Computed values

| Formula | Space group | Case | Theory | Remark | Result |
|---|---|---|---|---|---|
| NbN | P-6m2 | Na migration by the vacancy mechanism, on Nb's site, paired with a vacancy of Nb | RPBE on r2SCAN geometries | the same calculation in r2SCAN missed its lab check; a structure wasn't relaxed in its final electronic state | diffusion activation energy at constant vacancy concentration 1.97 eV |
| bare a-HfO2 surface | - | surface Hf atom (bonded to 5 O, and to F of the adsorbate; 1.7 Å below the adsorbate-free surface's top heavy atom) beside reacted HF (split into F (on Hf) and H (on O)), adsorption density 0.84 nm⁻² | HSE06 ΔSCF on r2SCAN+rVV10 geometries | its lab check passed, but had no case like this; one small patch, and a learned potential made the glass; its calibration, in a metal, may not carry over; other products may be lower; less sure for a transition metal in a compound | E_B(Hf 4f7/2) (adsorbate-free surface E_vac = 0, calibrated to one experimental line) 22.11 eV |
| (101) face of alpha-cristobalite SiO2 carrying 4.9 hydroxyls per square nanometre as single silanols | - | F atom (in C5HCuF6O2; bonded to C; one of 6 alike) of the adsorbed product of the step O-H* + Cu(hfac)2 → O-Cu(hfac)* + Hhfac, adsorption density 0.61 nm⁻² | PBEsol ΔSCF on r2SCAN+rVV10 geometries | its lab check passed, but had no case like this; the product may have lower forms | E_B(F 1s) (adsorbate-free surface E_vac = 0, calibrated to one experimental line) 694.10 eV |
| reaction Hf(CpH)* → Hf* + CpH* on Hf/N-terminated HfN(100) | - | - | harmonic transition-state theory on r2SCAN+rVV10//rev-vdW-DF2 | the same calculation in rev-vdW-DF2 missed its lab check on barriers; DFT didn't follow the whole path | log10(k_1/s⁻¹), forward step, T = 200 °C -13.4; log10(k_1/s⁻¹), forward step, T = 300 °C -9.0; log10(k_1/s⁻¹), forward step, T = 400 °C -5.9; log10 of the reverse rate coefficient in s⁻¹ per surface site at 300 °C, for unit coverages of the reacting species -1.4 |
| α-Al2O3 | R-3c, No. 167 | sulfur incorporated on the oxygen sublattice (S_O), 1E20 defects/cm3 of charge +4, S shifted off its lattice site (interstitial-like, adjacent vacancy), no phonon scattering by carriers, direction-averaged | HSE06 (partly with r2SCAN force constants) + T-matrix and Boltzmann transport | the same calculation in r2SCAN missed its lab check on dopants that give free carriers; the defect's scattering is probably a little low | lattice thermal conductivity κ_L at 300 K for a boundary mean free path of 20 nm 9.00 W/m·K; lattice thermal conductivity κ_L at 300 K for a boundary mean free path of 100 nm 13.2 W/m·K; lattice thermal conductivity κ_L at 300 K for a boundary mean free path of 1000 nm 18.8 W/m·K |
| SiH2N(CH3)2–H bond-breaking step SiH3N(CH3)2* → SiH2N(CH3)2* + H* on Si-terminated Mo3Si(110) with 3.7 PF3 nm⁻² preadsorbed | - | lateral cell area: 1.35 nm² | harmonic transition-state theory on RPBE//rev-vdW-DF2 | the layer rearranges into a higher form than its reference, and a lower one may exist; may be too fast, as any rise to the separated fragments isn't counted | log10 of the reactive uptake coefficient at 300 °C, excluding site blocking by the layer -11.2 |
| non-crystalline TiSi2O6 | - | reaction Si-O + NH3 → Si-NH2 + H-O of one molecule with one Si-O bond, attack on Si bonded to 4 O, cleaving one typical 1.63 Å bond to O that bridges 2 Si at 126° | PBE0-D3(BJ) on r2SCAN+rVV10 geometries | not checked against measurements; a learned potential made the glass; other bonds change too; the search is unsure in glasses with a metal; counted from a lower form of the glass | relative energy ΔE of the reactant complex (free gas + empty glass = 0) -0.61 eV |
| interstitial O atom in the vicinity of the a-HfO2/a-SiO2 interface | - | host a-HfO2, depth from interface 1: 6.0 Å, bonded neighbors: 2 O at q = +2, 3 Hf at q = -2, Fermi level: VBM of a-HfO2, reservoir: O2 molecules | r2SCAN meta-GGA | one site in one model; includes a wider rearrangement of the stack; the defect moves or rebonds away from this site; not converged with the cell's size; its depth differs with its charge; not checked against measurements | formation energy of the -1 charge state 1.52 eV; formation energy of the -2 charge state 2.03 eV |
| C-type Sc2O3 | - | diffusion of interstitial zirconium, path: the lowest for long-range travel, charge +4 | r2SCAN meta-GGA | not checked against measurements | migration energy E_m at ΔV/V_0 = -1.5% (hydrostatic) 2.827 eV; migration energy E_m at ΔV/V_0 = +1.5% (hydrostatic) 2.547 eV; lowest migration barrier over all orientations under -2% biaxial strain in the (001) plane 2.768 eV; lowest migration barrier over all orientations under +2% biaxial strain in the (001) plane 2.270 eV; E_m under [110] uniaxial stress at -1% strain (most favourable orientation) 2.695 eV; E_m under [110] uniaxial stress at +1% strain (most favourable orientation) 2.616 eV |
| N/Mo(211) with 4.1 N atoms nm⁻² adsorbed on the originally clean surface | - | reaction NH3(g) → N(surface) + 3/2 H2(g), A = 0.97 nm² per surface cell | r2SCAN+rVV10 | this method missed its lab check; a rebuilt layer, which a real surface needn't reach; r2SCAN+rVV10's magnetism here may be an artefact | cumulative average reaction energy up to this coverage, starting from zero -0.69 eV |
| wurtzite AlN | - | complex formed by sulfur incorporated on the nitrogen sublattice and a vacancy on the nitrogen sublattice (S_N–V_N), charge -2, atom: N with 4 Al at 1.84 to 2.07 Å, 3.1 Å from the defect | HSE06 ΔSCF on r2SCAN geometries | such values missed their lab check | ΔE_B(N 1s) relative to the perfect crystal -1.84 eV |
| CdTe:I (F-43m, N_I = 9.0×10²⁰ cm⁻³, 6.25% of Te sites) | - | non-SOC calculation, ordered array of charge-neutral dopants, undoped r2SCAN+rVV10 cell parameters | HSE06 on r2SCAN geometries | not checked against measurements | M_rms·V_cell for dopant scattering of electrons (q = 0.96 Å⁻¹, states 1.06 eV from E_c) 22 eV Å³ |
| Ru(C6H6)(chd) adsorbed on Ru(10-15) precovered with 5.9 CO per nm² | - | 1.69 nm² cell, chd: 1,3-cyclohexadiene | optB88-vdW//rev-vdW-DF2 | the same calculation in rev-vdW-DF2 missed its lab check on clean surfaces; an adsorbate's ring lies on the surface, and has nearly left its metal | binding energy to the surface (negative if bound) -3.84 eV |
| amorphous In2O3 (a-In2O3) | - | O atom (bonded to 3 In; 3.14 Å from the defect) at an O vacancy holding one H (charge +1; as H on metal; the missing O was bonded to 4 In; nearest metals In at 2.0 Å, In at 2.3 Å, In at 2.4 Å, In at 2.8 Å and In at 4.0 Å) | r2SCAN meta-GGA | such values missed their lab check; a learned potential made the glass | ¹⁷O QCC (C_Q) 5.62 MHz; EFG tensor asymmetry 0.42 |
| 4H-SiC | - | complex formed by magnesium incorporated on the silicon sublattice and vanadium incorporated on the silicon sublattice, 4H polytype, charge -2, spin 1/2, on the quasi-cubic site of Si and the quasi-cubic site of Si, about C1 symmetry, nucleus: Si with 4 C at 1.81 to 1.90 Å, 3.1 Å from the atom with the most spin | DD-PBE0 on HSE06 geometries | - | ∫(ρ↑ − ρ↓) dV over the atom's Voronoi cell 0.007 electrons |
| TiSi2 | Fddd | randomly placed Zn atoms on Si sites, 6.2 per 100 lattice sites, or 9% of the Si sites | DFT (PBEsol) | - | root mean square deviation (RMSD) of atomic positions from the lattice sites 0.05 Å; ε₁,max over all cells, relative to the perfect crystal at equal volume, ±2 points 0.2 % |
| low-density a-InGaZnO4 (ρ = 4.75 g/cm³) | - | O atom (neighbours Zn at 1.82 Å (which has 3 O), In at 2.07 Å (6 O), In at 2.12 Å (5 O)), quenched structure 7, no defects, broadening of 1 eV, energy axis shifted so the ZnO peak matches experiment | LAK with a full core hole on r2SCAN geometries | not checked against measurements; a learned potential made the glass | maximum cross-section σ_max of the 1st of 3 O K-edge absorption peaks 0.76 Mb; O K-edge XAS peak cross-section (peak 2 of 3) 0.58 Mb; O K-edge XAS peak height (absolute cross section, 3rd of 3 peaks) 0.59 Mb |
| tetragonal CuAl2 | I4/mcm, No. 140 | substitutional-interstitial Ru-N pair (Ru on the Cu site), θ-type cell of 96 sites, r = 3.84 Å, 1 common host neighbour, 4 Al around N | r2SCAN meta-GGA | - | V_rel(pair) − ΣV_rel(isolated defects) -0.1 Å^3; greatest distance moved by a host atom 0.16 Å; partial charge on ruthenium from Bader analysis -3.91 e; shortest Ru-Al interatomic distance 2.50 Å; displacement of Ru from the ideal lattice site 0.02 Å; partial charge on nitrogen from Bader analysis -2.41 e |
| bare (0001)-oriented β-Si3N4 surface | - | Cl atom (in Cl4Si2; bonded to Si, and to Si of the surface; Cl-Si 2.22 Å, Cl-surface Si 2.33 Å) of reacted Si2Cl6 (split into Cl4Si2 (on N and Si) and 2 × Cl (on Si)), adsorption density 0.67 nm⁻² | r2SCAN+rVV10 | the surface is metastable, as it has a lower form; other products may be lower | height h above the top non-H atom of the adsorbate-free slab 1.6 Å |
| hydroxylated anatase TiO2 (001) facet with 4.7 singly coordinated OH groups per nm² | - | Ti atom (in C6H18N3O3Ti; bonded to 3 N, and to O of the surface) of the adsorbed product of the step O-Ti(NMe2)3* + O3 → O-Ti(NMe2)2(NMeCH2-OOOH)* (earlier: Ti(NMe2)4 binds at O-H and loses NMe2 as HNMe2), adsorption density 0.78 nm⁻² | PBEsol ΔSCF on r2SCAN+rVV10 geometries | its lab check passed, but had no case like this; the real surface's full reconstruction is left out; the product may have lower forms; less sure for a transition metal in a compound | titanium 2p3/2 core-electron binding energy shift (ΔCEBE) from the same level in the substrate -1.92 eV |
| Cl-terminated Ge(100)-(2×1) (one Cl on each dimer atom) after adsorption of 6.3 O per nm² | - | reaction O(g) → O(surface), A = 1.28 nm² per surface cell | HSE06//r2SCAN+rVV10 | r2SCAN+rVV10 missed its lab check on metals; a rebuilt layer, which a real surface needn't reach | cumulative average reaction energy up to this coverage, starting from zero -4.99 eV |
| amorphous Ga-Zn oxide (Ga:Zn = 2:1) | - | O atom (bonded to 2 Ga and 1 Zn; 3.73 Å from the defect) at an O vacancy holding one H (charge -1; as H on metal; the missing O was bonded to 2 Ga and 2 Zn; nearest metals Ga at 1.6 Å, Ga at 2.1 Å, Zn at 2.4 Å, Zn at 3.3 Å and Zn at 3.4 Å) | HSE06 on r2SCAN geometries | such values missed their lab check; a learned potential made the glass; metals trap two of the electrons; includes a lasting rearrangement of the glass | ¹⁷O QCC (C_Q) 4.80 MHz |
| β-Ga2O3 | C2/m, No. 12 | complex formed by aluminum incorporated on the gallium sublattice and a vacancy on the oxygen sublattice (Al_Ga–V_O), with the Ga site 6-coordinated by O (⟨d⟩ = 2.00 Å) and the O site 3-coordinated by Ga (⟨d⟩ = 1.87 Å), net spin moment 1 μ_B at q = +1, 0 μ_B at q = 0, q = +1 metastable | r2SCAN meta-GGA | one charge is never the lowest (negative U); the pair isn't bound at some charges; the host also self-traps holes; from an extrapolated curve; such barriers missed their lab check, and real ones can be far lower | ΔE_b for hole capture, q = 0 (classical, from potential energy curves along the configuration coordinate) 0.00 eV |
| Hf0.5Zr0.5O2 with the monoclinic P21/c structure, Ga acceptors on 12.5% of the cation sublattice, O-site vacancies (3.12%) providing charge compensation | - | coherent with the (111) plane of the polar phase at -2% biaxial strain, in its own most stable orientation, one SQS supercell (Hf14Zr14Ga4O62) | r2SCAN+rVV10 | the monoclinic phase is strongly distorted | ECN of O 3.2 |